Calculated properties

| Compound | Space group | Functional | Result |
|---|---|---|---|
| Ta$_3$Ti$_3$N$_4$ | #99 | r2SCAN | density 10.49 g/cm3; average nearest-neighbour interatomic distance 2.108 Å; lattice parameter a 3.046 Å; c 12.67 Å; average distance from the Ti site to the atoms in its nearest-neighbour shell 2.142 Å |
| TiCo2ZnGe2 | P-3m1 | LDA | volume per atom 12.7 Å³ per atom |